Calculated properties

crystal & space group & system & functional & remark & result \\
\hline
RuNiIr & I4mm, No. 107 & - & optB88-vdW & - & ΔH$_f$ 0.05 eV per atom \\
ordered Mg$_{0.2}$Zn$_{0.8}$S$_{0.2}$Se$_{0.8}$ & R3m, No. 160 & - & r2SCAN meta-GGA & - & lowest ω$_{opt}$(Γ) (< 0 if imaginary) 35.14 cm⁻¹ \\
Ga$_3$AsBi$_2$ & P3m1, No. 156 & on the lattice of Ga3AsSb2 & optPBE-vdW & - & density of states within about 0.2 eV of the Fermi energy 0.116 states/eV per atom \\
AgMnF6 & No. 148 & - & DFT (PBEsol) & doubtful & V/N 12.8 Å³/atom \\
Sc3In2AlN6 & P2/m & - & r2SCAN meta-GGA & doubtful & electron effective mass 0.34 m₀ \\
KHI$_2$ & P6$_3$/mmc, No. 194 & - & HSE06+BSE & - & E$_b$ (lowest direct exciton) 1.306 eV; E$_{opt}$ (first bright exciton) 3.589 eV; refractive index n at 589 nm with electron-hole interaction 2.040 \\
CaGe & Cmcm, No. 63 & - & HSE06 hybrid DFT & - & density of states within about 0.4 eV of the Fermi energy 0.321 states/eV per atom; frequency of the highest optical mode at Γ in the computed cell 222.8 cm⁻¹ \\
LaInC & P4/nmm & - & DFT (PBEsol) & - & ħω_p (directional average) 4.797 eV; Drude ħω_p (ab-plane component) 5.543 eV; intraband plasma frequency ω$_p$ (E ∥ c) 2.755 eV; direction-averaged resistivity scaling figure of merit (ρ$_{0λ}$) 14.21 10⁻¹⁶ Ω m²; in-plane ρλ product 11.03 10⁻¹⁶ Ω m²; (ρλ)_c 33.64 10⁻¹⁶ Ω m² \\